Computed values

crystal, system, method, remark, result
bare amorphous HfO2, "etch step SF6(g) → F (on 1 Hf) + SF5 (on 1 Hf and 1 O) (SF6 breaking its S-F bond), 1.19 nm² cell", RPBE//r²SCAN+rVV10, not checked against measurements; a lower path may exist; one patch of a glass that a learned potential made, ΔE‡ relative to the adsorbed state 0.63 eV; ΔE_TS (relative to the separated reactants) 0.99 eV; reverse barrier 1.54 eV; largest cumulative energy rise between any state and a later one on the reaction pathway 0.99 eV
H:Si(100)-2×1 with both atoms of every dimer singly terminated, "reaction Si-H* + AlMe2Cl → Si-Me* + AlHMeCl (ligand's swap with surface hydrogen), 1.18 nm² supercell", r²SCAN+rVV10, not checked against measurements, "transition-state energy above the adsorbed reactants 1.06 eV; ΔE_TS (vs. separated reactants) 0.48 eV; backward activation energy from the adsorbed product complex 0.91 eV; overall activation energy (maximum energy increase from any state to any later state, including desorption) 1.06 eV"
hydroxylated m-ZrO2(-111) (4.5 bridging OH nm⁻²), "reaction O-H* + Si2Cl6 → O-Si(SiCl3)Cl2* + HCl (first ligand exchange; SiCl3 = trichlorosilyl), 1.33 nm² supercell", HSE06-D3(BJ)//r²SCAN+rVV10, r2SCAN+rVV10 missed its lab check on barriers; a higher saddle may lie on the way; the saddle covers only part of the step, "transition-state energy above the adsorbed reactants 0.92 eV; ΔE_TS (vs. separated reactants) -2.05 eV; overall activation energy (maximum energy increase from any state to any later state, including desorption) 1.60 eV"
"a-Si3N4 (4.3 F nm⁻², 4.3 NH nm⁻²)", "etch step (*N)SiF3 + CH3F(g) → *N(CH3) + SiF4(g) (CH3F breaking the last Si-N back bond; once the site has reacted with 2 HF), Si center with bond distances of 1.57, 1.58 and 1.58 Å to F and 1.67 Å to N before reaction, 1.67 Å bond cleaved, 1.16 nm² simulation cell", rev-vdW-DF2//r²SCAN+rVV10, "r2SCAN+rVV10 missed its lab check on barriers; its edge-sharing tetrahedra may be unusually reactive; one patch of a glass that a learned potential made; one site of one small amorphous model; the surface is metastable, as it has a lower form", intrinsic activation barrier (referenced to the adsorbed reactants) 2.58 eV; ΔE_TS vs. isolated reactants 2.17 eV; backward barrier from the surface-bound products 3.11 eV
amorphous SiO2 with 4.1 F/nm², "ligand transfer F* + BBr3 → Br* + BFBr2, which hands Br to a top Si atom (originally bonded to 3 O and 1 F), 1.45 nm² surface cell", RPBE//r²SCAN+rVV10, "r2SCAN+rVV10 missed its lab check on barriers; one patch of a glass that a learned potential made; the surface is metastable, as it has a lower form", "ΔE‡ relative to the adsorbed state 1.43 eV; ΔE_TS (relative to the separated reactants) 1.83 eV; backward barrier from the adsorbed product state 1.02 eV; overall energy barrier, desorption included (largest energy rise from any state to any later state) 1.83 eV"
uncovered GaSb (110) crystal face, "etch step *SbH2 + *SbH → *Sb + SbH3(g) (SbH3 forming from SbH2 and a neighbouring SbH; once the site has reacted with 3 HBr), 1.58 nm² surface cell", rev-vdW-DF2//r²SCAN+rVV10, not checked against measurements; the initial surface may have a lower form; the path doesn't form the gaseous product, E_act 1.21 eV
clean β-Mo2N(001), "etch step *NH2 + *NH → *N + NH3(g) (NH3 forming from NH2 and a neighbouring NH; once the site has reacted with 3 HBr), 1.44 nm² surface cell", RPBE//r²SCAN+rVV10, "not checked against measurements; its electronic state is in doubt; other bonds change too; r2SCAN+rVV10's magnetism here may be an artefact; the initial surface may have a lower form; the surface is metastable, as it has a lower form", kinetic barrier 1.75 eV; backward barrier from the adsorbed product state 1.55 eV
α-AlF3(01-12) at its sixfold site, "ligand transfer F* + AlH(CH3)2 → H* + AlF(CH3)2, which hands H to a top Al atom (originally bonded to 6 F), 1.92 nm² cell", r²SCAN+rVV10, this method missed its lab check on barriers; a higher saddle may lie on the way; a lower path may exist, "forward activation energy, relative to the initial state (IS) 1.07 eV; ΔE_TS (relative to the separated reactants) -0.76 eV; backward barrier from the adsorbed product state 2.11 eV; overall energy barrier, desorption included (largest energy rise from any state to any later state) 2.89 eV"
Si0.5Ge0.5(100) (2×1) reconstruction with one F on each atom of the dimers, "etch step F2(g) → F (on a further Ge) + F (on a further Si), with the surface's Ge-Si parted (the first reaction of F2 near the Si-Ge back bond of (*Ge)SiF3; once the site has reacted with 2 F2), near the site: one Ge atom starts bonded to Si at 2.36, Ge at 2.43, Ge at 2.44, Ge at 2.45 Å, 1.22 nm² cell", rev-vdW-DF2//r²SCAN+rVV10, r2SCAN+rVV10 missed its lab check on barriers; another bond may react more easily; one random arrangement of the alloy; the saddle may be that of another motion, ΔE‡ relative to the adsorbed state 0.08 eV; ΔE_TS (relative to the separated reactants) -0.02 eV; reverse barrier 7.15 eV; largest cumulative energy rise between any state and a later one on the reaction pathway 0.08 eV
hydroxylated rutile SnO2(110) at terminal and bridging OH coverages of 4.7 and 4.7 per nm², "reaction O-H* + Sn(NEtMe)4 → O-Sn(NEtMe)3* + HNEtMe (first ligand exchange), 1.29 nm² surface cell", rev-vdW-DF2//r²SCAN+rVV10, r2SCAN+rVV10 missed its lab check on barriers; a barrierless path may exist; a lower path may exist; crowded by its periodic images; other bonds change too; sensitive to the slab's thickness, transition-state energy relative to the adsorbed state 0.01 eV; energy of the transition state above the separated reactants -0.96 eV; backward barrier from the adsorbed products 0.80 eV
clean (10-10) surface of AlN, "reaction Si2H6(g) → SiH3* + SiH3* (dissociative adsorption; SiH3 goes to the N atom and SiH3 to the Al atom) at two bonded surface atoms (bare Al and bare N), 1.23 nm² supercell", r²SCAN+rVV10, this method missed its lab check on barriers; a higher saddle may lie on the way; other bonds change too, energy barrier from the path's initial state 0.08 eV; ΔE_TS (vs. separated reactants) -2.10 eV; reverse barrier 0.69 eV
ZnF2(110) slab, "ligand transfer F* + B(CH3)3 → CH3* + BF(CH3)2, which hands CH3 to a top Zn atom (originally bonded to 5 F), 1.65 nm² surface cell", RPBE//r²SCAN+rVV10, r2SCAN+rVV10 missed its lab check on barriers, "ΔE‡ relative to the adsorbed state 0.89 eV; ΔE_TS (relative to the separated reactants) 1.33 eV; backward barrier from the adsorbed product state 0.65 eV; overall energy barrier, desorption included (largest energy rise from any state to any later state) 1.33 eV"
bare GaAs(111)B-(2×2), "reaction PH2C(CH3)3(g) → PHC(CH3)3* + H* (dissociative adsorption) at two atoms of one trimer (bare As and bare As), 1.66 nm² surface cell", ωB97M-V//r²SCAN+rVV10, r2SCAN+rVV10 missed its lab check on barriers, transition-state energy relative to the adsorbed state 2.88 eV; energy of the transition state above the separated reactants 2.36 eV; reverse barrier 2.43 eV; max(E_j − E_i) over all states i and later states j of the reaction path 2.88 eV
"hydroxylated α-Al2O3(0001), with 5.1 terminal OH and 5.1 bridging OH per nm²", "reaction O-H* + MgCp2 → O-Mg(C5H5)* + CpH (first ligand exchange), 1.37 nm² cell", HSE06-D3(BJ)//r²SCAN+rVV10, r2SCAN+rVV10 missed its lab check on barriers; other bonds change too, transition-state energy above the adsorbed reactants 0.70 eV; ΔE_TS (vs. separated reactants) -0.91 eV; backward activation energy from the adsorbed product complex 1.02 eV
"2×1-reconstructed 3C-SiC(001) surface, otherwise fully H-terminated", "reaction SiH3Cl(g) → SiH3* + Cl* (dissociative adsorption) at the two atoms of one dimer (bare Si and bare Si), 1.52 nm² surface cell", r²SCAN+rVV10, this method missed its lab check on barriers; no saddle was found; the barrier from the intact adsorbed state is unknown, activation energy relative to the initial point of the path 0.00 eV
otherwise H-covered diamond(111), "reaction NH2* → NH* + H* (decomposition of an adsorbed fragment; the group's H moves to a surface C atom that is two bonds from its site) at two neighbouring top atoms (C-NH2 and bare C), 0.88 nm² cell", HSE06-D3(BJ)//r²SCAN+rVV10 with a CCSD(T) cluster correction, r2SCAN+rVV10 missed its lab check on barriers, reaction barrier 1.50 eV; reverse barrier 1.52 eV
(100) germanium with a 2×1 dimer reconstruction and every dimer atom singly Br-terminated, "etch step (*Ge)2(*GeBr)GeBr + H2O(g) → (*Ge)2GeBr(OH) + *GeHBr (H2O breaking the Ge-Ge dimer bond), 1.28 nm² surface cell", RPBE//r²SCAN+rVV10, r2SCAN+rVV10 missed its lab check on barriers, intrinsic activation barrier (referenced to the adsorbed reactants) 2.04 eV; ΔE_TS vs. isolated reactants 2.20 eV; reverse barrier 0.24 eV; overall forward barrier (maximum energy rise between any two states in reaction order) 2.20 eV
clean Si(001)-2x1 with its in-plane lattice constant changed by +3.0%, "reaction In (adatom) + Si (top layer) → In (top layer) + Si (adatom) (an adatom's exchange into the top layer), 2.51 nm² surface cell", rev-vdW-DF2//r²SCAN+rVV10, not checked against measurements; a bare dimer is flat rather than buckled in some state; a structure isn't fully relaxed; its electronic state is in doubt; on this stretched face a flat dimer may be lower, ΔE‡ 1.76 eV; reverse barrier 0.84 eV
adsorbate-free m-WO3(001), "etch step NF3(g) → F (on 1 W) + NF2 (on 1 O) (NF3 breaking its N-F bond), 1.08 nm² surface cell", HSE06-D3(BJ)//r²SCAN+rVV10, not checked against measurements, ΔE‡ relative to the adsorbed state 1.45 eV; ΔE_TS (relative to the separated reactants) 1.10 eV; reverse barrier 1.35 eV; largest cumulative energy rise between any state and a later one on the reaction pathway 1.45 eV
hydrogenated amorphous Si network (H12Si108) in which 10% of the atoms are H, "reaction Si-H + CH3OH → Si-OCH3 + H2 of one molecule with one Si-H bond, chosen typical bond 1.49 Å, attacked Si 1×H + 3×Si, leaving H 1×Si", PBE0-D3(BJ) on r²SCAN+rVV10 geometries, "barely checked against measurements; a learned potential made the glass; probably about 0.2 eV too low, to judge by coupled cluster on molecules", transition-state energy above the molecule's lowest state beside the bond 2.27 eV
a-Hf2Si2O5N2, "reaction Si-N + HBr → Si-Br + H-N of one molecule with one Si-N bond, for a single 1.78 Å bond selected for its low transition-state energy, attacked Si coordinated by 2 O and 2 N, leaving N by 1 Si and 3 Hf at 98°, 112° and 136° to that bond", r²SCAN on r²SCAN+rVV10 geometries, "barely checked against measurements; a learned potential made the glass; other bonds change too; probably about 0.2 eV too low, to judge by coupled cluster on molecules; the search is unsure in glasses with a metal; the highest of 2 saddles; includes the molecule's move from another atom, where it may react more easily; a higher saddle may lie on the way", transition-state energy above the molecule's lowest state beside the bond 1.53 eV
amorphous Ta2O5 with 4.7 × 10¹⁴ OH groups/cm², "reaction O-AlMe2* + H2O → O-AlMe(OH)* + CH4 (co-reactant's ligand exchange; following O-H* + AlMe3 → O-AlMe2* + CH4; the grafted Al is bonded to one O and one OH of the surface), 1.27 nm² supercell", RPBE//r²SCAN+rVV10, r2SCAN+rVV10 missed its lab check on barriers; a lower path may exist; one patch of a glass that a learned potential made, "transition-state energy above the adsorbed reactants 1.01 eV; ΔE_TS (vs. separated reactants) 0.72 eV; E_b,rev from an intermediate state 2.07 eV"
(110)-oriented W surface carrying 50% of a monolayer of O in threefold hollows with 2×1 ordering, "reaction InMe3 → InMe2* + Me* (dissociative adsorption), 1.13 nm² surface cell", RPBE//r²SCAN+rVV10, r2SCAN+rVV10 missed its lab check on barriers; a barrierless path may exist, transition-state energy relative to the adsorbed state 0.10 eV; energy of the transition state above the separated reactants 0.54 eV; reverse barrier 0.63 eV; max(E_j − E_i) over all states i and later states j of the reaction path 0.54 eV
clean (111)A surface of InP with 2×2 reconstruction, "reaction Si2H6(g) → SiH3* + SiH3* (dissociative adsorption; SiH3 goes to the In atom and SiH3 to the P atom) at two bonded surface atoms (bare In and bare P), 1.80 nm² surface cell", RPBE//r²SCAN+rVV10, r2SCAN+rVV10 missed its lab check on barriers, transition-state energy relative to the adsorbed state 1.51 eV; energy of the transition state above the separated reactants 1.74 eV; reverse barrier 1.46 eV; max(E_j − E_i) over all states i and later states j of the reaction path 1.74 eV